DFT results

We ran r2SCAN+rVV10 on the reaction NH2* + Si(OH)(OtBu)3 → C12H27O4Si* + NH3 (Si(OH)(OtBu)3 = tris(tert-butoxy)(hydroxy)silane) on amorphous Si3N4 surface with 4.3 NH2 nm⁻² and 4.3 NH nm⁻² (cell footprint 1.16 nm²) (remark: crowded by its periodic images; one patch of a glass that a learned potential made; the slab has a lower form) and found that its dTS(H–N) of the bond formed in the reaction is 1.02 Å, its dTS(Si–O) of the bond formed in the reaction is 2.24 Å, its O–H separation at the saddle point for the bond that breaks is 1.91 Å and its lower bound for the imaginary normal-mode frequency of the first-order saddle point is 107 1/cm.
When the reaction Si-H* + Hf(NEtMe)4 → Si-Hf(NEtMe)3* + HNEtMe (ligand exchange on a hydrogen-ended surface) on Si(111), with one H on each top Si atom (1.15 nm² cell) is calculated with r2SCAN+rVV10 (remark: crowded by its periodic images), the transition-state interatomic distance of the H–N bond made in the reaction is 1.30 Å, the transition-state interatomic distance of the Hf–Si bond made in the reaction is 4.55 Å, the R(Si-H) in the transition-state geometry, bond broken is 1.86 Å, the R(Hf-N) in the transition-state geometry, bond broken is 2.17 Å and the lower bound on the size of the imaginary frequency along the reaction coordinate at the TS is 886 1/cm.
We ran r2SCAN+rVV10 on the reaction O-H* + W(NtBu)2(NMe2)2 → O-W(NtBu)2(NMe2)* + HNMe2 (first ligand exchange) on hydroxylated α-cristobalite SiO2(101) with 4.9 single silanols per nm² (cell cross-section 1.63 nm² parallel to the surface) and found that its transition-state interatomic distance of the H–N bond made in the reaction is 1.35 Å, its transition-state interatomic distance of the W–O bond made in the reaction is 3.53 Å, its R(O-H) in the transition-state geometry, bond broken is 1.14 Å, its R(W-N) in the transition-state geometry, bond broken is 2.05 Å and its lower bound on the size of the imaginary frequency along the reaction coordinate at the TS is 127 1/cm.
We ran r2SCAN+rVV10 on the reaction SiPh(OMe)3 → C9H13O3Si* + H* (by C-H scission, with the H going to the surface's N; SiPh(OMe)3 = trimethoxy(phenyl)silane) on bare TiN(100) surface (cell footprint 1.16 nm²) and found that its dTS(H–N) of the bond formed in the reaction is 1.26 Å, its C–H separation at the saddle point for the bond that breaks is 1.54 Å and its lower bound for the imaginary normal-mode frequency of the first-order saddle point is 1228 1/cm.
We ran r2SCAN+rVV10 on the reaction O-H* + Ta(NMe2)5 → O-Ta(NMe2)4* + HNMe2 (first ligand exchange) on hydroxylated α-Al2O3(0001), with 15.3 bridging OH per nm² (1.37 nm² cell) and found that its transition-state interatomic distance of the H–N bond made in the reaction is 1.29 Å, its transition-state interatomic distance of the Ta–O bond made in the reaction is 2.30 Å, its R(O-H) in the transition-state geometry, bond broken is 1.22 Å, its R(Ta-N) in the transition-state geometry, bond broken is 2.30 Å and its lower bound on the size of the imaginary frequency along the reaction coordinate at the TS is 721 1/cm.
When the reaction C4H10N* + H* → BuNH2 at a full inhibitor layer of butylamine (bound by BuNH2 + OH* → C4H10N* + H2O; 4.2 per nm²) on a-HfO2 with a surface OH coverage of 6.7 per nm² (cell footprint 1.19 nm²) is calculated with r2SCAN+rVV10 (remark: one patch of a glass that a learned potential made), the dTS(H–N) of the bond formed in the reaction is 1.40 Å, the O–H separation at the saddle point for the bond that breaks is 1.12 Å, the N–Hf separation at the saddle point for the bond that breaks is 2.24 Å, the lower bound for the imaginary normal-mode frequency of the first-order saddle point is 700 1/cm and the ΔZPE‡ is -0.09 eV.